CoPt5 in P-62m was studied in MS-B86bl (remark: doubtful: it includes the strain energy of another functional's geometry), where its formation energy per atom equals 0.02 eV atom⁻¹. Within r2SCAN, Sc5Bi in Cmmm is found to have a formation energy per atom of -0.26 eV atom⁻¹. Within r2SCAN, Sc4TeSe3 in Pm-3m is found to have a formation energy per atom of -1.62 eV atom⁻¹. Within SevenNet-l3i5 (machine-learned potential), BaTiP2O8 in P-3 is found to have a formation energy per atom of -2.73 eV atom⁻¹.